Computed values

[CCSD(T)//ωB97X-D3(BJ)] ion-pair channel e⁻ + Ta(SH)3(g) → Ta(SH)2⁺(g, rearranged) + SH⁻(g) + e⁻ (remark: not checked against measurements; a ground state's spin is unsure; the neutral has a lower form): thermochemical threshold energy at 0 K = 7.70 eV
[r2SCAN+rVV10] a shorted capacitor of wurtzite GaN (0001) between RuAl(110) electrodes, 8 cation planes thick, CsCl-type RuAl strained to fit the film, abrupt single-domain model, planes counted from the interface that the polarization points away from (remark: not checked against measurements; the electrode is strained by up to 7.6%): out-of-plane polar cation-anion offset in cation plane 7 = 0.64 Å, out-of-plane polar cation-anion offset in cation plane 8 = 0.70 Å
[RPBE-D3(0) on r2SCAN+rVV10 geometries] single H2O molecule on freestanding ML h-BN with one O-substituted nanopore (central N + 3 nearest neighbors removed, 6 edge atoms replaced) (remark: r2SCAN+rVV10 missed its lab check on the few such cases measured; partly strain, at r2SCAN+rVV10's lattice constant): energy relative to the free gas (at the transition state for passing through) = 0.72 eV, barrier to pass through the sheet from its physisorption well = 1.10 eV
[ωB97X-D3(BJ)] gaseous CH2Cl2⁺, doublet, cation of: dichloromethane: Hirshfeld charge on the C atom = 0.07 e, Hirshfeld charge on each H atom = 0.12 e, Hirshfeld charge on each Cl atom = 0.35 e, Hirshfeld spin population on the C atom = 0.02, Hirshfeld spin population on each H atom = 0.00, Hirshfeld spin population on each Cl atom = 0.49
[LDA] tetragonal (P42/nmc) ZrO2 with Sn on 6.25% of the cation sites and uncompensated vacancies on 3.12% of the O sites, stress-free, one quasi-random Zr30Sn2O62 cell (remark: not checked against measurements): shortest edge of the pseudocubic cell = 5.040 Å, middle edge of the pseudocubic cell = 5.043 Å, longest edge of the pseudocubic cell = 5.122 Å
[r2SCAN on rescaled PBEsol geometries] CoAl in Pm-3m, free-standing 0.8 nm thick (110) film, 4 atomic layers, with 8.9 O atoms/nm² adsorbed in an ordered layer on the top face, 300 K, current along [001] (remark: not checked against measurements): ballistic conductance per width = 10.3 G₀/nm, ballistic conductance per cross-sectional area = 0.996 ×10¹⁵ S/m², ratio to the bulk's ballistic conductance per area = 2.39, ratio to the bulk's conductivity (at the same constant relaxation time) = 1.73, ratio to the clean film's ballistic conductance (along the same crystal direction) = 1.13
[RPBE] asymmetric 51.7° grain boundary (6 -8 5)/(2 0 -1) (Σ25) in fcc Ir (remark: not checked against measurements): grain boundary energy = 1.65 J/m²
[r²SCAN] rhombohedral LN in R3c, sodium-for-niobium substitution (remark: this charge state isn't settled): distance from the Na atom to its nearest neighbour, O (charge +4) = 2.15 Å, displacement of the Na atom from the lattice site (charge +4) = 0.74 Å, distance from the Na atom to its nearest neighbour, O (charge +3) = 2.10 Å, displacement of the Na atom from the lattice site (charge +3) = 0.76 Å, distance from the Na atom to its nearest neighbour, O (charge +1) = 2.04 Å, displacement of the Na atom from the lattice site (charge +1) = 0.58 Å